Computed values

La2CoAuC (space group P4/mmm) by r2SCAN → d(log moment)/d(log volume) 2.55, bulk modulus 91.7 GPa
SrZn2As2 (space group P-3m1) by r2SCAN → mh (∥ ab) 0.27 m_0, c-axis hole effective mass 0.63 m_0
Y2SnN (space group P63/mmc) by r2SCAN → mean Bader atomic volume of yttrium 15.6 Å^3, mean Bader atomic volume of tin 35.2 Å^3, mean Bader atomic volume of nitrogen 16.7 Å^3
Sc5NbRu6 (space group Immm) by r2SCAN → real permittivity ε′ at 633 nm 7.6, imaginary permittivity ε″ at 633 nm 19
cupric selenate (CuSeO4) (space group P-1) by r2SCAN → d(log moment)/d(log volume) 0.00, bulk modulus 21.3 GPa
ScMg2SnC (space group P4/mmm) by r2SCAN → mean Bader charge on scandium atoms 1.59 e, mean Bader charge on magnesium atoms 1.61 e, mean Bader charge on tin atoms -2.12 e, mean Bader charge on carbon atoms -2.68 e
GaAlVF6 (space group P312) by r2SCAN+U → EFG Vzz (F) -5.93 ×10²¹ V/m², F-site field-gradient asymmetry parameter 0.88
Mg3PtAg (space group Cmcm) by r2SCAN → interband part of Im ε(ω) at a photon energy of 3 eV 6.6, interband part of Im ε(ω) at a photon energy of 5 eV 2.5
Pd3Ag2Au3 (space group Immm) by r2SCAN → cell volume per atom 16 Å³/atom
Rb4AtBr3 (space group Cmmm) by r2SCAN+rVV10 → cell volume per atom 43 Å³/atom
GdPdCd (space group P-62m) by r2SCAN → mean Bader atomic volume of gadolinium 18.7 Å^3, mean Bader atomic volume of palladium 24.8 Å^3, mean Bader atomic volume of cadmium 22.5 Å^3
W5Mo4 (space group I4/mmm) by r2SCAN → bulk modulus B0 299 GPa
FrLaTe4 (space group P4/nbm) by r2SCAN+rVV10 → shortest Te–Te distance 2.79 Å, NN La–Te separation 3.33 Å, NN Fr–Te separation 3.99 Å
C18H18N6O12 (space group P-1) by r2SCAN+rVV10 → ΔE_hull 423 meV atom⁻¹, atomisation energy per atom 4.79 eV/atom, theoretical density 1.62 g cm⁻³
NiCuIn3 (space group Imma) by r2SCAN → C_abs/V of a small sphere in water (400–700 nm) 14 μm²/μm³, C_abs/V of a small sphere in water (700–1350 nm) 4.2 μm²/μm³
Nb6VPd (space group I4/mmm) by r2SCAN → ΔEf 0.0 eV/atom